Simulation summary

crystal & symmetry & system & theory & remark & result & lab value \\
\hline
PbSnSb$_{2}$ & R3m & - & DFT-LDA & - & density 8.160 g/cm³; mean distance to the nearest neighbour 3.043 Å; lattice constant a 4.145 Å; lattice constant c 23.36 Å; mean distance from the Sb site to its 6 nearest neighbours 3.065 Å & - \\
HfSiCSn & R3m & - & r²SCAN+rVV10 & - & density 8.156 g/cm³; mean distance to the nearest neighbour 2.206 Å; lattice constant a 3.137 Å; lattice constant c 24.17 Å; mean distance from the Hf site to its first shell of neighbours 2.782 Å & - \\
TiHfS$_{2}$Se$_{2}$ & P2/m & - & PBE+D3(BJ) & - & density 5.873 g/cm³; mean distance to the nearest neighbour 2.497 Å; lattice constant a 5.850 Å; lattice constant b 3.534 Å; lattice constant c 6.133 Å; β of the conventional cell 90.78 ° & - \\
ScY$_{3}$O$_{6}$ & R3 & - & DFT (PBEsol) & - & density 5.008 g/cm³; mean distance to the nearest neighbour 2.157 Å; lattice constant a 5.646 Å; lattice constant c 14.69 Å; mean distance from the Y site to its 6 nearest neighbours 2.274 Å & - \\
Ti$_{4}$IrAg$_{3}$ & P4/mmm & - & DFT (PBEsol) & - & density 9.065 g/cm³; mean distance to the nearest neighbour 2.714 Å; lattice constant a 6.643 Å; lattice constant c 2.936 Å; mean distance from the Ag site to its 14 nearest neighbours 2.974 Å & - \\
AsAlNP & R3m & - & DFT (PBE) & - & density 3.607 g/cm³; mean distance to the nearest neighbour 2.095 Å; lattice constant a 3.840 Å; lattice constant c 15.89 Å; mean distance from the As site to its 4 nearest neighbours 2.257 Å & - \\
MnAs & P6$_{3}$/mmc & started as wurtzite & DFT (PBEsol) & not the ground state & density 5.740 g/cm³; mean distance to the nearest neighbour 2.435 Å; lattice constant a 4.221 Å; lattice constant c 4.870 Å; shortest distance from Mn to another atom 2.435 Å & density = 6.3 g/cm³, a = 3.72 Å (hP4) \\
Mg$_{2}$SnSiO$_{6}$ & Cm & - & r2SCAN meta-GGA & - & density 4.178 g/cm³; mean distance to the nearest neighbour 1.831 Å; lattice constant b 3.040 Å; lattice constant c 5.793 Å; β of the conventional cell 99.79 °; mean distance from the Sn site to its 4 nearest neighbours 1.936 Å & - \\
NbZr$_{2}$TiSi$_{8}$ & Amm2 & - & r2SCAN meta-GGA & - & density 4.850 g/cm³; mean distance to the nearest neighbour 2.531 Å; lattice constant a 7.260 Å; lattice constant b 3.603 Å; lattice constant c 14.34 Å; mean distance from the Nb site to its 10 nearest neighbours 2.710 Å & - \\
Mg$_{6}$S$_{3}$SeTe$_{2}$ & P3m1 & - & DFT (PBE) & - & density 2.937 g/cm³; mean distance to the nearest neighbour 2.555 Å; lattice constant a 4.247 Å; lattice constant c 20.86 Å; mean distance from the Mg site to its 4 nearest neighbours 2.609 Å & - \\
Ga3AlSbAs3 & Pm & - & DFT (PBEsol) & - & density 5.010 g/cm³; mean distance to the nearest neighbour 2.477 Å; lattice constant a 5.773 Å; lattice constant b 4.089 Å; lattice constant c 8.181 Å; β of the conventional cell 90.07 ° & - \\
TaC & P3m1 & - & DFT (PBE) & - & density 11.36 g/cm³; mean distance to the nearest neighbour 2.086 Å; lattice constant a 3.426 Å; lattice constant c 27.73 Å; mean distance from the Ta site to its 4 nearest neighbours 2.092 Å & TaC (cubic, Fm-3m): density = 14.5 g/cm³ (293 K) \\
CoZnAsCl & Cm & - & PBE+D3(BJ) & not the ground state & density 4.602 g/cm³; mean distance to the nearest neighbour 2.348 Å; lattice constant a 6.596 Å; lattice constant b 4.063 Å; lattice constant c 6.319 Å; β of the conventional cell 90.38 ° & - \\
PbNdV$_{2}$O$_{5}$ & P4/mmm & - & DFT (PBEsol) & - & density 8.265 g/cm³; mean distance to the nearest neighbour 2.080 Å; lattice constant a 3.842 Å; lattice constant c 7.259 Å; mean distance from the Pb site to its 12 nearest neighbours 2.787 Å & - \\
HfSnS4 & Cmmm & - & DFT (PBEsol) & - & density 5.235 g/cm³; mean distance to the nearest neighbour 2.498 Å; lattice constant a 8.452 Å; lattice constant b 8.590 Å; lattice constant c 3.717 Å; mean distance from the S site to its 3 nearest neighbours 2.529 Å & - \\
NbPI & P3m1 & - & PBE+D3(BJ) & - & density 6.354 g/cm³; mean distance to the nearest neighbour 2.606 Å; lattice constant a 3.526 Å; lattice constant c 6.087 Å; mean distance from the P site to its 3 nearest neighbours 2.469 Å & - \\
HfTaSi$_{2}$ & Pmmm & - & DFT (PBEsol) & - & density 10.67 g/cm³; mean distance to the nearest neighbour 2.639 Å; lattice constant a 3.681 Å; lattice constant b 3.783 Å; lattice constant c 4.646 Å; mean distance from the Hf site to its 12 nearest neighbours 2.866 Å & - \\
PbCdTe2 & P3m1 & - & DFT (PBE) & - & density 5.739 g/cm³; mean distance to the nearest neighbour 2.929 Å; lattice constant a 4.672 Å; lattice constant c 8.797 Å; mean distance from the Te site to its first shell of neighbours 2.963 Å & - \\
ScGaN$_{2}$ & P$\bar{3}$m1 & - & DFT (PBE) & - & density 5.552 g/cm³; mean distance to the nearest neighbour 2.194 Å; lattice constant a 3.123 Å; lattice constant c 15.15 Å; mean distance from the Ga site to its 6 nearest neighbours 2.175 Å & - \\
PbSiCSn & P3m1 & - & DFT (PBE) & - & density 7.577 g/cm³; mean distance to the nearest neighbour 2.408 Å; lattice constant a 3.205 Å; lattice constant c 18.03 Å; mean distance from the Pb site to its first shell of neighbours 3.365 Å & - \\
Co$_{2}$Ni$_{2}$Ru & R$\bar{3}$m & - & DFT (PBEsol) & not the ground state & density 10.04 g/cm³; mean distance to the nearest neighbour 2.457 Å; lattice constant a 2.522 Å; lattice constant c 30.30 Å; mean distance from the Ru site to its 12 nearest neighbours 2.537 Å & - \\
SrPI & I4mm & - & DFT (PBEsol) & - & density 4.116 g/cm³; mean distance to the nearest neighbour 2.752 Å; lattice constant a 4.226 Å; lattice constant c 11.09 Å; mean distance from the I site to its first shell of neighbours 2.604 Å & - \\
Ge2BiSbTe5 & P1 & P1 order with 67% unlike pairs & DFT (PBE) & - & density 6.261 g/cm³; mean distance to the nearest neighbour 2.864 Å; lattice constant a 7.532 Å; lattice constant b 7.702 Å; lattice constant c 11.44 Å & - \\
NbP$_{2}$ & I4/mmm & - & DFT (PBEsol) & - & density 6.135 g/cm³; mean distance to the nearest neighbour 2.649 Å; lattice constant a 3.238 Å; lattice constant c 7.995 Å; mean distance from the P site to its 10 nearest neighbours 2.652 Å & NbP2 (C2/m): density = 5.392 g/cm³ (X-ray) \\